intermetallic SmPdAl [Pnma, #62]; r2SCAN meta-GGA; absorption of a small sphere in water (400 to 700 nm) 20 μm²/μm³; absorption of a small sphere in water (700 to 1350 nm) 4.5 μm²/μm³
intermetallic Mg4PdGa3 [Pmm2, #25]; r2SCAN meta-GGA; absorption of a small sphere in water (400 to 700 nm) 11 μm²/μm³; absorption of a small sphere in water (700 to 1350 nm) 2.7 μm²/μm³
intermetallic Ti5RuPd4 [P4/mmm, #123]; r2SCAN meta-GGA; absorption of a small sphere in water (400 to 700 nm) 15 μm²/μm³; absorption of a small sphere in water (700 to 1350 nm) 6.3 μm²/μm³
intermetallic LiY6Al5 [Cmmm, #65]; r2SCAN meta-GGA; absorption of a small sphere in water (400 to 700 nm) 14 μm²/μm³; absorption of a small sphere in water (700 to 1350 nm) 3.1 μm²/μm³
barium copper silicide BaCu4Si2 [I4/mcm, #140]; r2SCAN meta-GGA; absorption of a small sphere in water (400 to 700 nm) 13 μm²/μm³; absorption of a small sphere in water (700 to 1350 nm) 11 μm²/μm³
titanium tantalum germanide Ti4Ta2Ge5 [Ibam, #72]; r2SCAN meta-GGA; absorption of a small sphere in water (400 to 700 nm) 13 μm²/μm³; absorption of a small sphere in water (700 to 1350 nm) 4.9 μm²/μm³
calcium palladium indium germanide Ca3Pd2In3Ge [P-62m, #189]; r2SCAN meta-GGA; absorption of a small sphere in water (400 to 700 nm) 16 μm²/μm³; absorption of a small sphere in water (700 to 1350 nm) 5.1 μm²/μm³
Pd2AuSb [P4/mmm]; r2SCAN meta-GGA; absorption of a small sphere in water (400 to 700 nm) 16 μm²/μm³; absorption of a small sphere in water (700 to 1350 nm) 4.9 μm²/μm³